Crystal; Case; Method; Remark; Increase in resistance-area product over the clean boundary [fΩ m²]; Resistance–area product (RA) [fΩ m²]; Average electron reflection coefficient [%]; G/A (Landauer) [×10¹⁵ S/m²]
Zn-doped Σ9 (114)[1-10] symmetric tilt grain boundary in bcc Mo; substituting for Mo, 4.75 solute atoms per nm²; PBEsol + Landauer transport; "the same calculation in r2SCAN missed its lab check on pure metals' clean boundaries; may not be converged"; 0.117; 0.956; 54.8; 0.5727